Computed values

We ran RPBE//r2SCAN+rVV10 on the etch step (*O)3Si(OH) + HF(g) + NH3(g) → (*O)2SiF(OH) + *OH + NH3(g) (HF breaking the Si-O back bond, with NH3 as the proton's relay) on α-quartz SiO2(10-10) with 7.6 vicinal silanols per nm² (supercell cross-section 1.31 nm²) (remark: not checked against measurements) and found that its co-adsorption energy of the two reactant molecules (negative if bound) is -0.78 eV, its energy of the separated products relative to the separated reactants is 1.08 eV, its ΔE on going from isolated reactants to isolated products at the preferred site among those tested is -0.11 eV and its final-state energy relative to the separated reactants (products still adsorbed) is 1.00 eV.
We ran HSE06-D3(BJ)//r2SCAN+rVV10 with a CCSD(T) cluster correction on the etch step (*Si)(*SiH)2SiH + H2O(g) + H2O(g) → (*Si)(*SiH)2Si(OH) + H2(g) + H2O(g) (H2O replacing H, with a second H2O as the proton's relay) on H-terminated Si(110) (one H per surface Si atom) (supercell cross-section 1.25 nm²) (remark: not checked against measurements) and found that its co-adsorption energy of the two reactant molecules (negative if bound) is -0.46 eV, its energy of the separated products relative to the separated reactants is -0.54 eV, its final-state energy relative to the separated reactants (products still adsorbed) is -0.83 eV and its energy to remove the two co-adsorbed product molecules to the gas phase is 0.29 eV.
We ran RPBE//r2SCAN+rVV10 on the etch step (*N)3Si(NH2) + HF(g) + HF(g) → (*N)2SiF(NH2) + *NH + HF(g) (HF breaking the Si-N back bond, with a second HF as the proton's relay) on amorphous Si3N4 with 4.3 NH2 and 4.3 NH per nm² (one Si at the site coordinated before the step to N at 1.73, 1.73, 1.79 and 1.79 Å, 1.16 nm² simulation cell) (remark: not checked against measurements; one patch of a glass that a learned potential made; one site of one small amorphous model; the surface is metastable, as it has a lower form) and found that its co-adsorption energy of both molecules before reaction (negative if bound) is -1.11 eV and its energy of the separated products relative to the separated reactants, at the most favourable site found is -1.65 eV.
We ran HSE06-D3(BJ)//r2SCAN+rVV10 on the etch step (*Ge)2(*SiH)GeH + H2O(g) + H2O(g) → (*Ge)2(*SiH)Ge(OH) + H2(g) + H2O(g) (H2O replacing H, with a second H2O as the proton's relay) on 2×1-reconstructed Si0.5Ge0.5(100) surface, one H per dimer atom (1.22 nm^2 surface supercell) (remark: not checked against measurements; one random arrangement of the alloy) and found that its co-adsorption energy of both molecules before reaction (negative if bound) is -0.58 eV, its net reaction energy including product desorption, relative to the separated reactants is 0.13 eV, its E(adsorbed products) − E(separated reactants) is -0.42 eV and its co-desorption energy of the two gaseous products is 0.55 eV.